SF4 (Fdd2) was studied in r2SCAN+D4, where its formation energy from the elements equals -1.75 eV per atom.